DFT results

| Compound | Case | Method | Remark | Aluminum-27 nuclear quadrupole coupling eQV_zz/h [MHz] | Atomic spin population (Voronoi partitioning) [electrons] |
|---|---|---|---|---|---|
| AlN | substitutional lithium on the aluminum site adjacent to substitutional scandium on the aluminum site, charge -1, spin 1/2, about Cs symmetry, nucleus: Al with 4 N at 1.88 to 1.91 Å, 2.92 Å from the atom with the most spin | DD-PBE0 on HSE06 geometries | - | 1.87 | -0.002 |
| theta-Al2O3 | substitutional hafnium on the aluminum site adjacent to a hydrogen interstitial defect, charge +1, spin 1/2, on the Al site with 6 O at a mean 1.93 Å, about Cs symmetry, nucleus: Al with 6 O at 1.82 to 2.02 Å, 4.09 Å from the atom with the most spin, mean of 2 alike | r2SCAN on HSE06 geometries | this charge is never the stable one | -4.36 | 0.009 |